Simulation summary

| compound | system | theory | remark | harmonic wavenumber of the guest with the glass held still (7th highest mode) [cm-1] | harmonic wavenumber of the guest with the glass held still (8th highest mode) [cm-1] | harmonic wavenumber of the guest with the glass held still (9th highest mode) [cm-1] | harmonic wavenumber of the guest with the glass held still (10th highest mode) [cm-1] | harmonic wavenumber of the guest with the glass held still (11th highest mode) [cm-1] |
|---|---|---|---|---|---|---|---|---|
| SiO$_2$ in the amorphous state | one NH3 molecule, TS geometry at one supercell's bottleneck, ringed by 9 Si and 9 O atoms and centred 1.99 Å from the nearest atom of the empty host, with a closest H–O contact of 2.14 Å | r2SCAN+rVV10 | a learned potential made the glass; a lower path may be missing | 650 | 590 | 350 | 250 | 170 |